DFT results

When a neutral Hf monovacancy in Fe₄ZrHf (space group P-6m2, hexagonal) (36-site supercell) is calculated with DFT-PBEsol, the mean outward shift of the defect site's first shell of neighbours is -0.038 Å and the largest shift of a host atom is 0.379 Å.